Crystal, Space group, System, Functional, Result, measured
V2Ta3Si4, P21/c, -, HSE12+SOC, mean density of states in a window of roughly ±0.4 eV centred on EF 0.426 states/eV per atom, -
orthorhombic MnCoSi, Pnma, +1% biaxial strain in the (001) plane, optB88-vdW, mean density of states in a window of roughly ±0.4 eV centred on EF 0.713 states/eV per atom; DOS spin polarization near EF -19.90 %; maximum site-projected spin moment 2.841 Bohr magnetons, "unstrained MnCoSi (TiNiSi type, Pnma): ordered moment = 3 μB (for Mn, approximate)"
Bi2Ta2O7, Fd-3m, -, TPSS, mean density of states in a window of roughly ±0.4 eV centred on EF 0.527 states/eV per atom, -
MgZrRuRh intermetallic, No. 111, -, LDA, mean density of states in a window of roughly ±0.4 eV centred on EF 0.533 states/eV per atom, -